| Crystal | Symmetry | Case | Theory | Work function [eV] |
|---|---|---|---|---|
| ZnRuB4(110) | Pmm2 | 9.8 Å film | DFT-PBE | 4.26 |
| niobium monophosphide (NbP) | I41md | (110) slab, 3.5 Å film | DFT-PBEsol | 4.34 |